Relaxed structures from a DFT study of N on O's site next to N on O's site in Sc2O3 (Ia-3)

They can include metastable forms, forms that only their symmetry keeps from distorting, and reference structures, such as a clean host or a free molecule. Many lattices were held, and may come from another functional. Learned potentials proposed many of the starting structures, and made any amorphous part.

A supercell with the defect (2 N, 46 O and 32 Sc atoms, charge +1, net moment 1 μB), relaxed in r2SCAN:
80
Lattice="0 9.8337 0 0 0 -9.8337 -9.8337 0 0" pbc="T T T"
Sc -0.052 0.002 -9.78
Sc -9.782 4.914 -9.779
Sc -2.47 7.087 -9.761
Sc -7.363 7.663 -9.762
O -6.315 1.285 -8.891
O -3.517 3.631 -8.891
O -8.391 6.173 -8.812
O -1.443 8.578 -8.815
O -3.638 0.947 -8.457
O -0.956 1.405 -8.549
O -8.877 3.512 -8.548
O -6.195 3.97 -8.458
O -3.979 6.313 -8.537
O -5.855 8.436 -8.538
O -1.29 5.851 -8.432
O -8.544 8.9 -8.433
Sc -4.917 2.458 -7.727
Sc 0.001 7.375 -7.707
Sc -2.134 0.019 -7.355
Sc -7.699 4.897 -7.354
Sc -2.808 4.918 -7.372
Sc -7.026 9.832 -7.372
Sc 0 2.458 -7.033
Sc -4.917 7.375 -7.017
O -8.544 0.949 -6.317
O -1.289 3.967 -6.319
O -6.198 5.852 -6.3
O -3.635 8.898 -6.3
O -5.855 1.393 -6.207
O -3.979 3.523 -6.205
O -8.899 6.31 -6.186
O -0.934 8.441 -6.187
O -1.387 1.297 -5.86
O -8.447 3.619 -5.861
O -3.53 6.209 -5.855
O -6.304 8.542 -5.855
Sc -4.914 0 -4.925
Sc -0.007 0.035 -4.938
Sc -7.37 2.123 -4.938
Sc -2.463 2.793 -4.938
Sc -9.826 4.882 -4.939
Sc -4.919 4.917 -4.924
Sc -7.347 7.01 -4.923
Sc -2.486 7.739 -4.924
O -3.533 1.291 -3.982
O -6.3 3.626 -3.982
O -1.434 6.17 -3.966
O -8.399 8.581 -3.965
O -8.881 1.423 -3.639
O -0.952 3.494 -3.639
O -8.522 5.817 -3.577
O -5.839 6.3 -3.615
O -3.994 8.451 -3.615
O -1.311 8.932 -3.577
O -6.202 0.946 -3.526
O -3.631 3.97 -3.524
Sc 0 7.375 -3.05
Sc -4.916 2.458 -2.812
Sc -2.815 0.006 -2.461
Sc -7.677 0.053 -2.534
Sc -7.019 4.909 -2.46
Sc -2.157 4.864 -2.534
Sc 0 2.459 -2.107
Sc -4.917 7.375 -2.092
O -1.303 0.97 -1.384
O -8.531 3.947 -1.382
O -3.508 5.898 -1.374
O -6.325 8.852 -1.375
O -3.988 1.397 -1.292
O -5.846 3.519 -1.293
N -0.449 6.859 -1.069
N -9.383 7.891 -1.069
O -8.454 1.182 -0.95
O -1.379 3.735 -0.95
O -6.271 6.186 -0.927
O -3.564 8.564 -0.927
Sc -4.942 0.01 -0.001
Sc -2.471 2.129 -0.006
Sc -7.362 2.787 -0.006
Sc -4.891 4.907 -0.001

A supercell with the defect (2 N, 46 O and 32 Sc atoms, charge +1, net moment 1 μB), relaxed in HSE06:
80
Lattice="0 9.8337 0 0 0 -9.8337 -9.8337 0 0" pbc="T T T"
Sc -4.943 0.009 -9.832
Sc -0.054 0.001 -9.779
Sc -9.78 4.916 -9.779
Sc -4.891 4.907 -9.833
Sc -2.469 7.088 -9.762
Sc -7.364 7.662 -9.762
O -6.315 1.286 -8.888
O -3.518 3.63 -8.889
O -8.392 6.172 -8.812
O -1.442 8.578 -8.812
O -3.638 0.95 -8.459
O -0.958 1.402 -8.549
O -8.875 3.514 -8.549
O -6.194 3.966 -8.459
O -3.975 6.312 -8.537
O -5.858 8.438 -8.537
O -1.29 5.854 -8.435
O -8.544 8.896 -8.435
Sc -4.917 2.458 -7.726
Sc 0.001 7.375 -7.706
Sc -2.135 0.017 -7.355
Sc -7.698 4.899 -7.356
Sc -2.806 4.918 -7.372
Sc -7.028 9.832 -7.371
Sc 0 2.458 -7.035
Sc -4.917 7.375 -7.018
O -8.545 0.952 -6.316
O -1.289 3.964 -6.316
O -6.199 5.855 -6.297
O -3.635 8.895 -6.297
O -5.858 1.39 -6.207
O -3.975 3.526 -6.207
O -8.897 6.308 -6.187
O -0.937 8.442 -6.188
O -1.386 1.297 -5.865
O -8.447 3.62 -5.866
O -3.53 6.209 -5.858
O -6.303 8.541 -5.858
Sc -4.914 0 -4.925
Sc -0.008 0.033 -4.938
Sc -7.371 2.127 -4.939
Sc -2.462 2.79 -4.94
Sc -9.826 4.883 -4.939
Sc -4.919 4.917 -4.925
Sc -7.348 7.011 -4.923
Sc -2.486 7.739 -4.923
O -3.535 1.291 -3.978
O -6.299 3.626 -3.978
O -1.432 6.169 -3.958
O -8.401 8.581 -3.957
O -8.878 1.421 -3.64
O -0.956 3.495 -3.64
O -8.521 5.82 -3.581
O -5.842 6.297 -3.614
O -3.992 8.453 -3.614
O -1.312 8.93 -3.58
O -6.201 0.951 -3.528
O -3.632 3.966 -3.528
Sc 0 7.375 -3.042
Sc -4.916 2.458 -2.811
Sc -2.815 0.006 -2.46
Sc -7.673 0.058 -2.538
Sc -7.019 4.91 -2.46
Sc -2.16 4.859 -2.538
Sc 0 2.458 -2.108
Sc -4.917 7.375 -2.092
O -1.304 0.973 -1.38
O -8.529 3.943 -1.38
O -3.502 5.9 -1.374
O -6.331 8.85 -1.374
O -3.987 1.394 -1.293
O -5.847 3.523 -1.293
N -0.449 6.863 -1.069
N -9.384 7.887 -1.069
O -8.458 1.182 -0.956
O -1.375 3.734 -0.957
O -6.264 6.188 -0.928
O -3.569 8.562 -0.928
Sc -2.472 2.13 -0.005
Sc -7.362 2.786 -0.005

A supercell with the defect (2 N, 46 O and 32 Sc atoms, charge +1, net moment 1 μB), relaxed in PBEsol:
80
Lattice="0 9.8337 0 0 0 -9.8337 -9.8337 0 0" pbc="T T T"
Sc -0.048 0.005 -9.782
Sc -9.785 4.911 -9.782
Sc -2.472 7.081 -9.759
Sc -7.361 7.669 -9.76
O -6.313 1.286 -8.889
O -3.519 3.63 -8.89
O -8.396 6.175 -8.814
O -1.437 8.575 -8.815
O -3.637 0.948 -8.461
O -0.958 1.4 -8.547
O -8.874 3.516 -8.547
O -6.195 3.968 -8.461
O -3.979 6.31 -8.536
O -5.855 8.44 -8.536
O -1.292 5.85 -8.433
O -8.541 8.9 -8.433
Sc -4.917 2.458 -7.733
Sc -9.833 7.375 -7.715
Sc -2.127 0.016 -7.356
Sc -7.706 4.899 -7.357
Sc -2.814 4.918 -7.372
Sc -7.021 9.833 -7.372
Sc 0 2.458 -7.028
Sc -4.918 7.375 -7.011
O -8.544 0.952 -6.315
O -1.29 3.964 -6.315
O -6.2 5.854 -6.297
O -3.634 8.897 -6.298
O -5.856 1.39 -6.207
O -3.978 3.526 -6.207
O -8.898 6.306 -6.188
O -0.935 8.444 -6.188
O -1.385 1.296 -5.862
O -8.449 3.62 -5.864
O -3.531 6.209 -5.856
O -6.302 8.541 -5.857
Sc -4.913 -0.001 -4.926
Sc -0.007 0.034 -4.937
Sc -7.371 2.12 -4.94
Sc -2.462 2.797 -4.941
Sc -9.826 4.882 -4.938
Sc -4.92 4.917 -4.926
Sc -7.348 7.005 -4.923
Sc -2.485 7.744 -4.923
O -3.536 1.291 -3.98
O -6.298 3.626 -3.98
O -1.431 6.17 -3.96
O -8.401 8.58 -3.96
O -8.879 1.421 -3.641
O -0.954 3.495 -3.641
O -8.521 5.821 -3.578
O -5.841 6.297 -3.615
O -3.992 8.454 -3.615
O -1.312 8.929 -3.577
O -6.203 0.95 -3.531
O -3.631 3.967 -3.531
Sc 0 7.375 -3.046
Sc -4.916 2.458 -2.818
Sc -2.82 0.007 -2.461
Sc -7.677 0.056 -2.539
Sc -7.013 4.909 -2.46
Sc -2.157 4.861 -2.539
Sc -0.001 2.459 -2.103
Sc -4.916 7.375 -2.087
O -1.304 0.974 -1.38
O -8.529 3.942 -1.381
O -3.508 5.9 -1.372
O -6.325 8.85 -1.372
O -3.989 1.394 -1.294
O -5.845 3.523 -1.294
N -0.439 6.859 -1.055
N -9.392 7.892 -1.056
O -8.454 1.183 -0.956
O -1.379 3.733 -0.956
O -6.267 6.187 -0.929
O -3.566 8.563 -0.929
Sc -4.942 0.01 -0.001
Sc -2.473 2.123 -0.006
Sc -7.361 2.793 -0.006
Sc -4.891 4.906 -0.001

A supercell with the defect (2 N, 46 O and 32 Sc atoms, charge +1, net moment 1 μB), relaxed in RPBE:
80
Lattice="0 9.8337 0 0 0 -9.8337 -9.8337 0 0" pbc="T T T"
Sc -0.05 0.003 -9.784
Sc -9.783 4.913 -9.784
Sc -2.468 7.083 -9.764
Sc -7.365 7.667 -9.765
O -6.324 1.281 -8.894
O -3.509 3.635 -8.894
O -8.383 6.17 -8.816
O -1.45 8.58 -8.816
O -0.953 1.413 -8.554
O -8.879 3.504 -8.554
O -3.642 0.944 -8.452
O -6.191 3.972 -8.452
O -3.983 6.32 -8.542
O -5.851 8.43 -8.542
O -1.286 5.846 -8.428
O -8.547 8.904 -8.427
Sc -4.917 2.458 -7.728
Sc 0.001 7.375 -7.708
Sc -2.134 0.02 -7.355
Sc -7.699 4.896 -7.355
Sc -2.809 4.919 -7.372
Sc -7.025 9.832 -7.372
Sc 0 2.458 -7.033
Sc -4.917 7.375 -7.017
O -8.548 0.946 -6.325
O -1.286 3.971 -6.326
O -6.194 5.848 -6.307
O -3.64 8.902 -6.307
O -5.852 1.4 -6.202
O -3.982 3.516 -6.202
O -8.903 6.318 -6.181
O -0.931 8.433 -6.181
O -1.395 1.294 -5.857
O -8.439 3.622 -5.859
O -3.519 6.206 -5.852
O -6.314 8.544 -5.853
Sc -4.915 -0.001 -4.924
Sc -0.007 0.034 -4.937
Sc -7.371 2.122 -4.937
Sc -2.463 2.795 -4.937
Sc -9.826 4.882 -4.938
Sc -4.918 4.917 -4.924
Sc -7.347 7.008 -4.922
Sc -2.486 7.741 -4.923
O -3.526 1.288 -3.985
O -6.307 3.629 -3.985
O -1.441 6.169 -3.966
O -8.392 8.581 -3.965
O -8.885 1.428 -3.641
O -0.948 3.488 -3.642
O -8.525 5.812 -3.566
O -5.835 6.307 -3.618
O -3.998 8.444 -3.618
O -1.308 8.938 -3.566
O -6.199 0.942 -3.516
O -3.634 3.974 -3.515
Sc 0 7.375 -3.049
Sc -4.916 2.458 -2.813
Sc -7.68 0.049 -2.531
Sc -2.816 0.007 -2.46
Sc -7.018 4.909 -2.459
Sc -2.153 4.868 -2.532
Sc -0.001 2.458 -2.108
Sc -4.917 7.375 -2.09
O -1.299 0.969 -1.392
O -8.534 3.948 -1.392
O -3.51 5.9 -1.381
O -6.323 8.85 -1.381
O -3.992 1.404 -1.289
O -5.841 3.513 -1.29
N -0.448 6.856 -1.067
N -9.384 7.894 -1.067
O -8.445 1.177 -0.946
O -1.388 3.739 -0.946
O -6.279 6.182 -0.924
O -3.554 8.568 -0.925
Sc -4.942 0.01 -0.002
Sc -2.471 2.13 -0.007
Sc -7.363 2.785 -0.008
Sc -4.891 4.906 -0.002
